crystal & case & method & remark & result \\
\hline
amorphous Ga-Zn oxide (Ga:Zn = 5:1) & O atom (bonded to 3 Ga at 1.83 to 1.92 Å) (the 2nd highest in coupling of 3 such), defect-free, quenched sample 6 & r2SCAN & such values missed their lab check; a learned potential made the glass & oxygen-17 quadrupolar coupling C_Q 5.40 MHz; quadrupolar asymmetry 0.03 \\
amorphous gallium-zinc oxide (1:5 Ga:Zn) & O atom (bonded to 1 Ga and 2 Zn; 2.73 Å from the defect) at interstitial H (charge -1; as H on metal; nearest metals Zn at 1.6 Å, Zn at 1.7 Å, Zn at 2.5 Å, Zn at 3.0 Å and Ga at 3.0 Å) & r2SCAN & such values missed their lab check; a learned potential made the glass; usually not the lowest form at this charge; includes a lasting rearrangement of the glass & oxygen-17 quadrupolar coupling C_Q 4.72 MHz; quadrupolar asymmetry 0.21 \\
amorphous oxide with a metal composition of In:Ga:Zn = 5:1:6 & O atom (bonded to 1 In and 3 Zn; 3.98 Å from the defect) at an O vacancy holding two H (charge +2; as one H on metal and a hydroxyl; the missing O was bonded to 1 In and 2 Zn; nearest metals Zn at 1.9 Å, Zn at 2.0 Å, In at 2.2 Å, Zn at 2.7 Å and Zn at 3.1 Å) & HSE06 on r2SCAN geometries & such values missed their lab check; a learned potential made the glass & oxygen-17 quadrupolar coupling C_Q -1.57 MHz \\
amorphous indium-zinc oxide (1:1 In:Zn) & O atom (bonded to 1 In and 3 Zn; 2.98 Å from the defect) at an O vacancy (charge +2; the missing O was bonded to 4 In; nearest metals In at 2.2 Å, In at 2.3 Å, In at 2.4 Å, In at 2.8 Å and Zn at 3.2 Å) & LAK on r2SCAN geometries & such values missed their lab check; a learned potential made the glass & oxygen-17 quadrupolar coupling C_Q -0.93 MHz \\
amorphous indium-zinc oxide (5:1 In:Zn) & O atom (neighbours In at 2.08 Å (which has 6 O), In at 2.10 Å (5 O), In at 2.14 Å (6 O); 2.75 Å from the defect) at interstitial H (charge -1; as H on metal; nearest metals In at 1.9 Å, In at 2.0 Å, Zn at 2.7 Å, In at 3.2 Å and In at 3.4 Å) & LAK on r2SCAN geometries & such values missed their lab check; a learned potential made the glass; usually not the lowest form at this charge & oxygen-17 quadrupolar coupling C_Q 3.54 MHz; quadrupolar asymmetry 0.21 \\
amorphous oxide with a metal composition of In:Ga:Zn = 3:1:1 & O atom (bonded to 4 In; 3.71 Å from the defect) at an O vacancy (charge +2; the missing O was bonded to 2 In and 1 Ga; nearest metals Ga at 2.1 Å, In at 2.2 Å, In at 2.3 Å, In at 3.2 Å and Zn at 3.3 Å) & LAK on r2SCAN geometries & such values missed their lab check; a learned potential made the glass; includes a lasting rearrangement of the glass & oxygen-17 quadrupolar coupling C_Q 2.77 MHz \\
amorphous In-Ga oxide (In:Ga = 1:5) & O atom (bonded to 3 Ga; 3.09 Å from the defect) at interstitial H (charge -1; as a hydroxyl; nearest metals Ga at 2.3 Å, Ga at 2.5 Å, Ga at 2.6 Å, Ga at 2.7 Å and Ga at 2.9 Å) & HSE06 on r2SCAN geometries & such values missed their lab check; a learned potential made the glass; metals trap two of the electrons, and in HSE06 such forms are almost never as stable as charge +1; includes a lasting rearrangement of the glass & oxygen-17 quadrupolar coupling C_Q 4.75 MHz \\
amorphous indium-zinc oxide (2:1 In:Zn) & O atom (neighbours Zn at 2.03 Å (which has 4 O), Zn at 2.08 Å (4 O), In at 2.09 Å (5 O), In at 2.17 Å (5 O); 3.36 Å from the defect) at an O vacancy (charge +2; the missing O was bonded to 3 In; nearest metals In at 2.0 Å, In at 2.3 Å, Zn at 3.3 Å, In at 3.3 Å and In at 3.6 Å) & HSE06 on r2SCAN geometries & such values missed their lab check; a learned potential made the glass; the structure isn't a minimum in HSE06; includes a lasting rearrangement of the glass & oxygen-17 quadrupolar coupling C_Q -2.73 MHz; quadrupolar asymmetry 0.59 \\
amorphous In-Ga oxide (In:Ga = 2:1) & O atom (bonded to 1 In and 2 Ga; 2.73 Å from the defect) at an O vacancy holding one H (charge -1; as H on metal; the missing O was bonded to 1 In and 2 Ga; nearest metals In at 1.7 Å, Ga at 1.9 Å, Ga at 2.4 Å, In at 3.2 Å and Ga at 3.4 Å) & r2SCAN & such values missed their lab check; a learned potential made the glass; it may ionize in a larger cell; metals trap two of the electrons, and in HSE06 such forms are almost never as stable as charge +1; the sign means little, as η is near 1 & oxygen-17 quadrupolar coupling C_Q 4.42 MHz; quadrupolar asymmetry 0.96 \\
amorphous form of InGaZnO$_4$ & O atom (bonded to 1 In, 1 Ga and 2 Zn; 3.56 Å from the defect) at an O vacancy (charge +2; the missing O was bonded to 1 In, 1 Ga and 2 Zn; nearest metals Zn at 1.9 Å, Ga at 2.0 Å, Zn at 2.4 Å, In at 2.5 Å and Ga at 3.2 Å) & r2SCAN & such values missed their lab check; a learned potential made the glass & oxygen-17 quadrupolar coupling C_Q -1.95 MHz; quadrupolar asymmetry 0.53 \\
amorphous In-Ga-Zn oxide (In:Ga:Zn = 1:3:6) & O atom (bonded to 1 In, 1 Ga and 1 Zn; to 2 In, 1 Ga and 1 Zn without the defect; 1.81 Å from the defect) at an O vacancy holding two H (charge +2; as one H on metal and a hydroxyl; the missing O was bonded to 3 In and 1 Zn; nearest metals In at 2.2 Å, In at 2.4 Å, Zn at 2.5 Å, In at 3.1 Å and In at 3.2 Å) & HSE06 on r2SCAN geometries & such values missed their lab check; a learned potential made the glass & oxygen-17 quadrupolar coupling C_Q 3.70 MHz \\
amorphous Ga-Zn oxide (Ga:Zn = 1:2) & O atom (bonded to 4 Zn; 3.19 Å from the defect) at an O vacancy (charge 0; the missing O was bonded to 1 Ga and 2 Zn; nearest metals Zn at 1.3 Å, Ga at 1.6 Å, Zn at 2.2 Å, Zn at 3.4 Å and Ga at 3.4 Å) & HSE06 on r2SCAN geometries & such values missed their lab check; a learned potential made the glass & oxygen-17 quadrupolar coupling C_Q 2.08 MHz \\
amorphous oxide with a metal composition of In:Ga:Zn = 1:1:4 & O atom (bonded to 1 In and 3 Zn; 3.13 Å from the defect) at an O vacancy with one H 4.2 Å away (charge -1; as H on metal; the missing O was bonded to 1 In and 3 Zn; the metals nearest to the vacant site are Ga at 1.5 Å, In at 1.8 Å, Zn at 2.5 Å, Zn at 2.6 Å and Zn at 3.3 Å) & LAK on r2SCAN geometries & such values missed their lab check; a learned potential made the glass; metals trap two of the electrons, and in HSE06 such forms are almost never as stable as charge +1 & oxygen-17 quadrupolar coupling C_Q 2.43 MHz \\
amorphous indium-zinc oxide (1:3 In:Zn) & O atom (bonded to 4 Zn; 3.71 Å from the defect) at interstitial H (charge -1; as H on metal; nearest metals Zn at 1.5 Å, Zn at 1.8 Å, Zn at 2.1 Å, Zn at 2.7 Å and Zn at 3.1 Å) & HSE06 on r2SCAN geometries & such values missed their lab check; a learned potential made the glass; usually not the lowest form at this charge & oxygen-17 quadrupolar coupling C_Q 1.73 MHz \\
amorphous gallium-zinc oxide (1:1 Ga:Zn) & O atom (bonded to 2 Ga and 1 Zn; 2.81 Å from the defect) at an O vacancy (charge +2; the missing O was bonded to 2 Ga and 1 Zn; nearest metals Ga at 2.0 Å, Ga at 2.1 Å, Zn at 2.1 Å, Ga at 2.2 Å and Ga at 3.2 Å) & LAK on r2SCAN geometries & such values missed their lab check; a learned potential made the glass; includes a lasting rearrangement of the glass & oxygen-17 quadrupolar coupling C_Q 4.85 MHz \\
amorphous In-Ga-Zn oxide (In:Ga:Zn = 1:2:1) & O atom (bonded to 1 In, 2 Ga and 1 Zn; 3.51 Å from the defect) at an O vacancy holding one H (charge +1; as H on metal; the missing O was bonded to 1 In and 2 Zn; nearest metals Zn at 1.9 Å, In at 1.9 Å, Zn at 1.9 Å, Ga at 3.5 Å and Ga at 3.7 Å) & HSE06 on r2SCAN geometries & such values missed their lab check; a learned potential made the glass; includes a lasting rearrangement of the glass & oxygen-17 quadrupolar coupling C_Q -2.21 MHz \\
amorphous In2O3 & O atom (bonded to 4 In; 3.44 Å from the defect) at an O vacancy holding two H (charge +2; as one H on metal and a hydroxyl; the missing O was bonded to 4 In; nearest metals In at 2.1 Å, In at 2.1 Å, In at 2.4 Å, In at 2.6 Å and In at 3.5 Å) & LAK on r2SCAN geometries & such values missed their lab check; a learned potential made the glass & oxygen-17 quadrupolar coupling C_Q 1.21 MHz \\
amorphous indium-gallium oxide (1:1 In:Ga) & O atom (bonded to 1 In and 2 Ga; to 2 In and 2 Ga without the defect; 3.87 Å from the defect) at an O vacancy holding two H (charge +2; as one H on metal and a hydroxyl; the missing O was bonded to 3 In and 1 Ga; nearest metals In at 2.0 Å, In at 2.2 Å, Ga at 2.4 Å, In at 2.8 Å and In at 3.8 Å) & r2SCAN & such values missed their lab check; a learned potential made the glass & oxygen-17 quadrupolar coupling C_Q 5.32 MHz; quadrupolar asymmetry 0.59 \\
amorphous In-Zn oxide (In:Zn = 1:2) & O atom (bonded to 1 In and 3 Zn; 3.00 Å from the defect) at an O vacancy holding one H (charge +1; as H on metal; the missing O was bonded to 4 Zn; nearest metals Zn at 1.9 Å, Zn at 1.9 Å, Zn at 2.0 Å, Zn at 2.5 Å and Zn at 3.5 Å) & LAK on r2SCAN geometries & such values missed their lab check; a learned potential made the glass; the sign means little, as η is near 1 & oxygen-17 quadrupolar coupling C_Q -1.20 MHz \\
amorphous In-Ga-Zn oxide (In:Ga:Zn = 2:1:1) & O atom (bonded to 2 In and 1 Ga; to 3 In and 1 Ga without the defect; 2.42 Å from the defect) at an O vacancy holding two H (charge 0; as two H on metals; the missing O was bonded to 1 In, 2 Ga and 1 Zn; nearest metals Ga at 1.7 Å, Zn at 1.8 Å, In at 2.2 Å, Ga at 3.1 Å and In at 3.7 Å) & r2SCAN & such values missed their lab check; a learned potential made the glass & oxygen-17 quadrupolar coupling C_Q 6.07 MHz; quadrupolar asymmetry 0.40 \\
amorphous oxide with a metal composition of In:Ga:Zn = 10:1:1 & O atom (bonded to 3 In and 1 Zn at 2.02 to 2.25 Å), defect-free, quenched sample 5 & r2SCAN & such values missed their lab check; a learned potential made the glass; the sign means little, as η is near 1 & oxygen-17 quadrupolar coupling C_Q 2.13 MHz; quadrupolar asymmetry 0.90 \\
amorphous oxide with a metal composition of In:Ga:Zn = 5:1:3 & O atom (bonded to 3 In; 2.62 Å from the defect) at an O vacancy with one H 3.7 Å away (charge +1; as H on metal; the missing O was bonded to 3 In and 1 Zn; the metals nearest to the vacant site are Zn at 1.6 Å, In at 2.1 Å, In at 2.6 Å, Zn at 3.0 Å and In at 3.0 Å) & LAK on r2SCAN geometries & such values missed their lab check; a learned potential made the glass & oxygen-17 quadrupolar coupling C_Q 4.12 MHz \\
amorphous oxide with a metal composition of In:Ga:Zn = 3:1:2 & O atom (neighbours Ga at 1.88 Å (which has 5 O), Zn at 2.07 Å (5 O), In at 2.08 Å (5 O), Zn at 2.27 Å (5 O); 3.16 Å from the defect) at an O vacancy (charge +2; the missing O was bonded to 3 In; nearest metals In at 2.5 Å, In at 2.6 Å, In at 3.0 Å, Zn at 3.2 Å and Zn at 3.4 Å) & HSE06 on r2SCAN geometries & such values missed their lab check; a learned potential made the glass & oxygen-17 quadrupolar coupling C_Q 3.62 MHz; quadrupolar asymmetry 0.84 \\
amorphous oxide with a metal composition of In:Ga:Zn = 3:2:1 & O atom (bonded to 3 In and 1 Ga at 1.87 to 2.37 Å), defect-free, quenched sample 6 & r2SCAN & such values missed their lab check; a learned potential made the glass & oxygen-17 quadrupolar coupling C_Q 3.00 MHz; quadrupolar asymmetry 0.50 \\